First-principles data

B4Co2Ta (space group Immm, no. 71), (001) face, 18.5 Å film; v2-sregTM; work function: 5.05 eV
NbSnTi2 (space group Cmcm, no. 63); DFT-PBEsol (remark: without LO-TO splitting); highest Γ-point phonon frequency: 287 1/cm
Pd2Ag5 (space group P-1), neutral Ag vacancy (next to 6 Ag and 6 Pd), 28-atom cell; DFT-HSE06; density of electronic states g(E) within roughly 0.4 eV on either side of the Fermi level: 0.216 states/eV per atom
HfPtRuSi2 (space group I-4m2, no. 119); DFT-r2SCAN; formation energy per atom: -0.83 eV per atom
AlAs3In2 (space group P-3m1, no. 164), neutral O interstitial, 24-atom cell, from the pure elements; DFT (LDA) (remark: doubtful: it includes the strain energy of another functional's geometry); formation energy E_f: -2.48 eV
AlMg2NaS4 (space group I-42m, no. 121), (100) face, 9.0 Å film; DFT-HSE06; electron affinity χ: 3.61 eV
La2NiPtO6 (space group P21/c); DFT-PBEsol; volume per atom: 12.2 A^3/atom
OSbYZn (space group P4/nmm, no. 129); N12; calculated widest DOS gap near the Fermi level E_F: 0.219 eV; calculated E_LUMO − E_HOMO: 0.219 eV
CHf6O2 (space group P-31m, no. 162); DFT-r2SCAN; calculated bandgap: 0.00 eV
CrMn2Ni (space group Fm-3m, no. 225), (110) face, 8.0 Å film; rMS-RPBEl (remark: doubtful: it includes the strain energy of another functional's geometry); γ_surf: 1.69 J m⁻²
IrTe5 (space group C2/m, no. 12); DFT-PBEsol; density of electronic states g(E) within roughly 0.2 eV on either side of the Fermi level: 0.461 states/eV per atom
Heusler AlCo2Nb (space group Fm-3m, no. 225), neutral Nb-site vacancy, 32-atom cell; DFT-HSE06 (remark: doubtful); spin polarization around the Fermi energy: -8.90 %
KO6Pb2Ru (space group P2_1/c, no. 14), (010) face, 12.5 Å film; MACE-MPA-0 (machine-learned potential) (remark: doubtful); γ_surf: 0.30 J m⁻²
Ag7Ni (space group Fm-3m, no. 225); r2SCAN+rVV10 (remark: doubtful); density of electronic states g(E) within roughly 0.4 eV on either side of the Fermi level: 0.334 states/eV per atom
RaS2 (space group C2/c, no. 15); HSE12s (remark: doubtful); m_h* (harmonic average over directions): 1.464 m0
Al6C3N2 (space group R-3m, no. 166), H at the N position, 1 in 8; DFT-r2SCAN; substitution energy E_sub: 4.49 eV